Within HSE06 on r2SCAN geometries, a Zn atom (neighbours O at 1.93, 1.98, 2.07 and 2.14 Å; nearest metal Ga at 3.06 Å; 2.06 Å from the defect) at an O vacancy (charge +2; the missing O was bonded to 1 Ga and 3 Zn; nearest metals Zn at 2.1 Å, Zn at 2.1 Å, Ga at 2.1 Å, Zn at 2.3 Å and Ga at 3.1 Å) in InGaZnO4 (amorphous) (remark: such values missed their lab check; a learned potential made the glass) is found to have an electric quadrupole interaction constant C_Q(⁶⁷Zn) of -15.0 MHz and an asymmetry parameter of the nuclear quadrupole interaction of 0.83.